compound	case	functional	remark	quadrupole coupling C_Q of ¹¹⁵In [MHz]	field-gradient asymmetry η
low-density non-crystalline InGaZnO4 (mass density 5.24 g/cm³)	In atom (bonded to 4 O; 3.97 Å from the defect) at an O vacancy holding one H (charge +1; as H on metal; the missing O was bonded to 2 Ga and 1 Zn; nearest metals Ga at 1.8 Å, Ga at 2.1 Å, Zn at 2.7 Å, In at 3.6 Å and In at 3.9 Å)	r²SCAN	such values missed their lab check, which had only other elements; a learned potential made the glass	282	0.51